Computed values

[DFT (PBEsol)] rhombohedral elemental antimony, (0001)-oriented surface, 14.7-Å-thick slab: DOS near EF (about ±0.2 eV) = 0.139 states/eV per atom
[DFT (r2SCAN)] Ag2Ni3Sn2 (space group Cm), (010)-oriented surface, 10.0-Å-thick slab: DOS near EF (about ±0.2 eV) = 0.607 states/eV per atom